First-principles data

SiF2 surface species on a NiSi2(111) slab with silicon termination | r2SCAN+rVV10//rev-vdW-DF2 (remark: the same calculation in rev-vdW-DF2 missed its lab check) | adsorption energy (negative if bound): -1.78 eV | formation energy (against HF(g), SiH4(g) and H2(g)): -2.64 eV
fluorinated α-Al2O3(0001) (15.3 bridging F/nm²) with adsorbed PH3, intact molecule, surface coverage 0.73 nm^-2 | RPBE-D3//r2SCAN+rVV10 (remark: not checked against measurements) | adsorption energy (negative if bound): -0.16 eV
SiHMe3 adsorbed on a free monolayer of MoS2, with one top S in 16 missing, intact molecule, surface coverage 0.72 nm^-2 | HSE06-D3//r2SCAN+rVV10 (remark: not checked against measurements) | adsorption energy (negative if bound): -0.62 eV
H2S on hydroxylated monoclinic ZrO2(-111) with 4.5 bridging OH per nm², intact molecule, surface coverage 0.75 nm^-2 | RPBE-D3//r2SCAN+rVV10 (remark: not checked against measurements; at best metastable, as a reacted form is lower in r2SCAN+rVV10) | adsorption energy (negative if bound): -0.61 eV
MoF5 adsorbed on the Mo (321) facet | rev-vdW-DF2 (remark: this method missed its lab check; some starts fell apart, so it may be short-lived) | adsorption energy (negative if bound): -4.74 eV | formation energy (against Mo(s), HF(g) and H2(g)): -5.36 eV
hexafluoroacetylacetone (enol) adsorbed on bare Cu2O(111), intact molecule, surface coverage 0.81 nm^-2 | HSE06-D3//r2SCAN+rVV10 (remark: not checked against measurements; at best metastable, as a reacted form is lower in r2SCAN+rVV10) | adsorption energy (negative if bound): -1.31 eV
Mo(CO)6 adsorbed on Si(110)-(1×1)-H with monolayer H termination of the top Si atoms, intact molecule, surface coverage 0.80 nm^-2 | HSE06-D3//r2SCAN+rVV10 (remark: not checked against measurements) | adsorption energy (negative if bound): -0.42 eV
tBuOH adsorbed on amorphous SiO2 with 4.1 OH per nm², coverage 0.69 per nm², intact | r2SCAN+rVV10 (remark: this method missed its lab check; one small patch, and a learned potential made the glass; the surface is metastable, as it has a lower form) | adsorption energy (negative if bound): -1.16 eV
H2S* on bixbyite Y2O3(111) fluorinated with 3.1 bridging F per nm², intact molecule, surface coverage 0.52 nm^-2 | RPA+rSE@PBEsol//r2SCAN+rVV10 (remark: not checked against measurements; at best metastable, as a reacted form is lower in r2SCAN+rVV10) | adsorption energy (negative if bound): -0.65 eV
SiH2Cl2 adsorbed on Ni/Si-terminated NiSi(010) (axes b < a < c) | r2SCAN+rVV10//rev-vdW-DF2 (remark: the same calculation in rev-vdW-DF2 missed its lab check) | adsorption energy (negative if bound): -1.14 eV | formation energy (against HCl(g), SiH4(g) and H2(g)): -2.80 eV
cyclo[CH(SiCl3)CHCHCHCH] adsorbed on δ-phase Ni2Si(100) with Ni termination (axes b < a < c) | optB88-vdW//rev-vdW-DF2 (remark: the same calculation in rev-vdW-DF2 missed its lab check) | adsorption energy (negative if bound): -2.18 eV | formation energy (against HCl(g), SiH4(g), CH4(g) and H2(g)): 1.13 eV
C2H4/fluorinated rutile-TiO2(110) (F_t 5.2 nm⁻², F_br 5.2 nm⁻²), intact molecule, surface coverage 0.87 nm^-2 | r2SCAN+rVV10 (remark: not checked against measurements; depends on the slab's thickness; the surface is metastable, as it has a lower form) | adsorption energy (negative if bound): -0.23 eV
O2 on CH2CHCH2-precovered Rh(111) (2.0 CH2CHCH2/nm²), surface cell area 1.01 nm² | r2SCAN+rVV10//rev-vdW-DF2 (remark: the same calculation in rev-vdW-DF2 missed its lab check on clean surfaces; the slab's lower magnetic state isn't used) | adsorption energy (negative if bound): -1.87 eV
butanal adsorbed on Co(0001), with a full layer of H in fcc hollows, intact molecule, surface coverage 1.19 nm^-2 | vdW-DF2 (remark: not checked against measurements; at best metastable, as a reacted form is lower in r2SCAN+rVV10) | adsorption energy (negative if bound): -0.41 eV
adsorbed BCl3 on 4H-SiC(0001):H with every surface Si site bearing one H, intact molecule, surface coverage 1.02 nm^-2 | HSE06-D3//r2SCAN+rVV10 (remark: not checked against measurements) | adsorption energy (negative if bound): -0.38 eV
benzotriazole adsorbed on Ru(0001), with a full layer of H in fcc hollows, intact molecule, surface coverage 0.99 nm^-2 | vdW-DF2 (remark: not checked against measurements) | adsorption energy (negative if bound): -0.60 eV